Calculated properties

Zn5In intermetallic [P4/mmm] by r2SCAN meta-GGA -> number of electrons in occupied 3d states per Zn atom 10, Zn 3d-band center vs. E_F (occupied states) -7.81 eV, number of electrons in occupied 5s states per In atom 1.3, In 5s-band center vs. E_F (occupied states) -5.54 eV, number of electrons in occupied 5p states per In atom 2.5, In 5p-band center vs. E_F (occupied states) -4.12 eV
La2MgCo5B2 (lanthanum magnesium cobalt boride) [P4/mbm] by r2SCAN meta-GGA -> number of electrons in occupied 2p states per B atom 2.6, B 2p-band center vs. E_F (occupied states) -3.51 eV